Simulation summary

With PET-OMat-S (machine-learned potential), we obtain for Au<sub>2</sub>Mg<sub>2</sub>Ba (space group I4/mmm) a bulk modulus of 43 GPa.